We ran r2SCAN meta-GGA on orthorhombic WTi₃ (Cmmm) (remark: without LO-TO splitting) and found that its highest zone-center phonon frequency is 188 cm⁻¹.

We ran HSE06 hybrid DFT on orthorhombic SnPbGe₄ (Imm2) (sheared by +4.5% between the [010] and [100] axes) (remark: without LO-TO splitting) and found that its highest zone-center phonon frequency is 278 cm⁻¹.